Computed values

Within HSE06 hybrid DFT, the complex formed by Ga on the Al site and Mg on the Al site in alpha-aluminum(III) oxide (space group No. 167) (charge +1, spin 1, about C1 symmetry, nucleus: Al with 6 O at 1.82 to 1.99 Å, 6.59 Å from the atom with the most spin) is found to have a ²⁷Al nuclear quadrupole coupling constant (NQCC) of -2.53 MHz, an EFG asymmetry parameter η of 0.44, an integrated spin magnetization in the atom's Voronoi volume of -0.008 electrons, a s-projected spin magnetization within the atom's PAW sphere of -0.003 electrons, an atomic p spin population ρ_p (PAW sphere) of -0.005 electrons and an atomic d spin population ρ_d (PAW sphere) of -0.002 electrons.
Within PBEsol on HSE06 geometries, Ge on Al's site next to O on N's site in wurtzite AlN (space group P63mc) (charge -1, spin 1/2, about C1 symmetry, nucleus: Al with 1 O at 1.84 Å and 3 N at 1.90 to 1.96 Å, 2.77 Å from the atom with the most spin) (remark: this charge is never the stable one; the sign means little, as η is near 1) is found to have a ²⁷Al nuclear quadrupole coupling constant (NQCC) of -3.41 MHz.